DFT results

α-cristobalite SiO2(101) functionalized with 4.9 NH2 groups per square nanometer, reaction N-H* + WF6 → N-WF5* + HF (first ligand exchange), A_cell = 1.63 nm² by transition-state theory on rev-vdW-DF2//r²SCAN+rVV10 (remark: r2SCAN+rVV10 missed its lab check on barriers; the products lie above the transition state; the surface is metastable, as it has a lower form) => log10 k for the surface reaction of the adsorbed reactant (k in s⁻¹, 300 °C) 7.5, log10 k for the surface reaction of the adsorbed reactant (k in s⁻¹, 400 °C) 8.3